DFT results

As2 Cd1 O6(11-20) surface [P-31m], 7.3 Å thick film by PBE (remark: doubtful: it includes the strain energy of another functional's geometry) -> surface energy per unit area 0.98 J m-2
As2 Ge1 O1 Si1(0 1 0) surface [Cc], 12.7 Å thick film by AM05 (remark: doubtful: it includes the strain energy of another functional's geometry) -> surface energy per unit area 0.38 J m-2
C1 Mo1 N1 Ta1(11-20) surface [P3m1], 7.3 Å thick film by PBE -> surface energy per unit area 2.61 J m-2
t-ZrO2(1 0 0) surface, 10.8 Å thick film by PBEsol -> surface energy per unit area 1.19 J m-2; vs expt.: ZrO2 (tetragonal, P42/nmc): mean surface energy = 0.9 J/m² (powder, nanostructure, surface enthalpy, nanocrystalline, area from XRD crystallite size, oxide melt solution calorimetry)
CuPt-ordered In0.5Ga0.5P(11-20) surface [R3m], 4.0 Å thick film by MACE-MPA-0 (machine-learned potential) -> surface energy per unit area 0.55 J m-2
Ag1 Bi1 In1(1 0 0) surface [Imm2], 4.8 Å thick film by PBEsol -> surface energy per unit area 0.53 J m-2
Ca2SrPBi [P4/mmm], (110) surface, 6.1 Å film by PBE -> surface energy per unit area 0.38 J m-2
ordered In0.5Ga0.5As0.5Sb0.5(11-20) surface [R3m], 6.4 Å thick film by WC (remark: doubtful: it includes the strain energy of another functional's geometry) -> surface energy per unit area 0.45 J m-2
Ni1 Ru2 Si6(1 0 0) surface [Immm], 7.7 Å thick film by SevenNet-l3i5 (machine-learned potential) -> surface energy per unit area 1.39 J m-2
cubic GaN(1 1 0) surface, 6.4 Å thick film by PET-OMat-S (machine-learned potential) -> surface energy per unit area 1.72 J m-2
Pd1 Pt1 Si2(1 0 0) surface [Pmn2_1], 7.1 Å thick film by WC (remark: doubtful: it includes the strain energy of another functional's geometry) -> surface energy per unit area 1.65 J m-2
Bi1 K1 O3(11-20) surface [R-3c], 6.0 Å thick film by PET-OMat-S (machine-learned potential) -> surface energy per unit area 0.47 J m-2
Pt1 Ru1(11-20) surface [P-6m2], 5.5 Å thick film by r2SCAN -> surface energy per unit area 2.48 J m-2
Nb1 Si2 Ti1(0 1 0) surface [Immm], 4.5 Å thick film by rev-vdW-DF2 (remark: doubtful: it includes the strain energy of another functional's geometry) -> surface energy per unit area 1.42 J m-2
ordered Ga0.75Al0.25As(0 1 0) surface [Cm], 6.1 Å thick film by PET-OMat-S (machine-learned potential) -> surface energy per unit area 0.56 J m-2
Al1 As2 Ga2 P1(0 1 0) surface [Imm2], 6.0 Å thick film by PET-OMat-S (machine-learned potential) -> surface energy per unit area 0.61 J m-2